DFT results

Q: What does rev-vdW-DF2 give for H<sub>2</sub>(ads) + F(ads) → HF(ads) + H(ads) on Si-terminated tetragonal MoSi<sub>2</sub>(112) (remark: this method missed its lab check)?
A: The activation energy E<sub>a</sub> (reference: reactants adsorbed separately) is 1.67 eV.

Q: What does optB88-vdW//rev-vdW-DF2 give for MoCl<sub>5</sub>* + H* → MoCl<sub>4</sub>* + HCl* on Mo(110) (10.7 H/nm² precoverage) (1.12 nm² of surface per periodic cell) (remark: the same calculation in rev-vdW-DF2 missed its lab check on clean surfaces' barriers; the layer rearranges into a higher form than its reference, and a lower one may exist; an adsorbed state may be short-lived; it may split as it lands; a ligand has nearly left the adsorbed molecule; only an estimate, as no saddle converged)?
A: The activation energy E<sub>a</sub> (reference: reactants adsorbed separately) is 1.70 eV.

Task: estimate the r2SCAN+rVV10//rev-vdW-DF2 result for the reaction CuCl* + BH2* → Cu* + BH2Cl* on Cu(111) (remark: the same calculation in rev-vdW-DF2 missed its lab check; the saddle is only one stage's, and another may be higher; DFT didn't follow the whole path).
Answer: activation energy E<sub>a</sub> (reference: reactants adsorbed separately) 0.18 eV

Task: estimate the optB88-vdW//rev-vdW-DF2 result for the reaction CH<sub>2</sub>CHCHCH<sub>2</sub>O* + O* → CH<sub>2</sub>CHCHCHO* + OH* on the Rh(111) surface (remark: the same calculation in rev-vdW-DF2 missed its lab check; a lower path, on which other bonds change too, may exist; only an estimate, as no saddle converged).
Answer: activation energy E<sub>a</sub> (reference: reactants adsorbed separately) 1.31 eV

Q: What does RPBE//rev-vdW-DF2 give for the reaction CH* + O* → OH* + C* on Ru(0001)?
A: The activation energy E<sub>a</sub> (reference: reactants adsorbed separately) is 1.91 eV.

Task: estimate the rev-vdW-DF2 result for the reaction TiH(N(CH3)2)2Cl* + H* → Ti(N(CH3)2)2Cl* + H2* on Al-terminated γ-TiAl(110) (remark: this method missed its lab check; the saddle is only one stage's, and another may be higher; DFT didn't follow the whole path).
Answer: activation energy E<sub>a</sub> (reference: reactants adsorbed separately) 1.37 eV

Task: estimate the optB88-vdW//rev-vdW-DF2 result for the reaction WOF<sub>4</sub>* + Si* → WOF<sub>3</sub>* + SiF* on the W(110) surface (remark: the same calculation in rev-vdW-DF2 missed its lab check).
Answer: activation energy E<sub>a</sub> (reference: reactants adsorbed separately) 0.45 eV

Task: estimate the RPBE//rev-vdW-DF2 result for the reaction Ni(Me-amd)2* + H* → Ni(Me-amd)* + HMe-amd* on Al/Ni-terminated NiAl(110) (HMe-amd: N,N'-dimethylacetamidine, Me-amd: N,N'-dimethylacetamidinate) (remark: the saddle is only one stage's, and another may be higher; DFT didn't follow the whole path).
Answer: activation energy E<sub>a</sub> (reference: reactants adsorbed separately) 1.40 eV